Simulation summary

* In2Ga2AlP5 (010) surface (Cm), slab thickness = 7.9 Å: DFT (PBEsol) electron affinity χ 4.14 eV
* PtAuSn6Ge2 (P1): DFT (PBEsol) ΔE_f -0.17 eV/atom
* SnBiSbTe4 (C2/m), neutral v_Sn center, 42-site supercell, all Δμ = 0 relative to the elemental phases: PET-OMat-S (machine-learned potential) (remark: doubtful: it includes the strain energy of another functional's geometry) defect formation energy 1.00 eV
* In3Ga2P4As (R3m): SevenNet-l3i5 (machine-learned potential) (remark: without LO-TO splitting) highest-frequency Γ mode without LO–TO splitting 345 cm-1
* InScGa2O6 (R3), Al_Sc center, 1/4 substitution: r2SCAN+rVV10 substitutional energy 1.67 eV
* SnSb2Te4, freestanding sheet: DFT (PBEsol) electron affinity χ 4.22 eV
* Sb6SSe2Te6 (Cm), sheet, 1 layer: HSE06@PBE theoretical E_gap 1.22 eV
* defect chalcopyrite ZnGa2S4 (I-4), Al substituting for Zn, 1 in 5: r2SCAN meta-GGA substitutional energy 1.14 eV
* CoTe2 (010) surface (Pnnm), slab thickness = 15.5 Å: r2SCAN meta-GGA electron work function 4.81 eV
* Cd2Zn2TeSe3 (R3m): DFT (PBEsol) effective mass of electrons 0.06 m₀
* TiMoN2 (10-10) surface (P-3m1), slab thickness = 4.9 Å: DFT (PBEsol) surface energy 2.12 J/m^2
* PtNi2 (P21/m): DFT (PBE) atomic volume 12.7 Å^3/atom